Calculated properties

formula; space group; theory; result
Pd4NaAs3; Imm2; r²SCAN; "Pd 4d projected DOS at the Fermi level (states/eV per Pd atom) 0.31; As 4s projected DOS at the Fermi level (states/eV per As atom) 0.042; As 4p projected DOS at the Fermi level (states/eV per As atom) 0.61"
Au9Cu2Ca3; Immm; r²SCAN; "Ca 3d projected DOS at the Fermi level (states/eV per Ca atom) 0.19; Cu 3d projected DOS at the Fermi level (states/eV per Cu atom) 0.074; Au 5d projected DOS at the Fermi level (states/eV per Au atom) 0.048"